DFT results

[B3LYP-D4/C-PCM with no outer waters] [Hg(SO₄)₂(H₂O)₄]²⁻ anion in water, octahedral, singlet, ligand bound by 2 sulfuryl O; ligand, in any protonation state: sulfate: shortest bond length from Hg to the ligand's sulfuryl O = 2.323 Å, longest bond length from Hg to the ligand's sulfuryl O = 2.329 Å, shortest Hg–OH2 bond length = 2.443 angstrom, longest Hg–O(aqua) distance = 2.479 angstrom